Simulation summary

At the r2SCAN+rVV10 shifted to the HSE06 gap level, Cs2MgTe2 in Ibam shows a refractive index na at 589 nm of 2.16, a b-axis refractive index at 589 nm of 2.17 and a n (E ∥ c, λ = 589 nm) of 2.22. According to r2SCAN shifted to the HSE06 gap, LiBi(CO₃)₂ in R3̄, #148 has a refractive index perpendicular to the c axis at 589 nm of 2.04 and a n (E ∥ c, λ = 589 nm) of 1.78. At the r2SCAN shifted to the HSE06 gap level, K₂TlTaO₄ (potassium thallium tantalum oxide) in Fmm2, #42 shows a refractive index na at 589 nm of 1.90, a b-axis refractive index at 589 nm of 1.85 and a n (E ∥ c, λ = 589 nm) of 1.81. According to r2SCAN+U shifted to the HSE06 gap, RbFePaO₅ (rubidium iron protactinium oxide) in C2/c, #15 has a RI at 589 nm (7° from the c axis) of 2.03, a b-axis refractive index at 589 nm of 2.79 and a n(589 nm) nearly ⊥ bc of 2.82.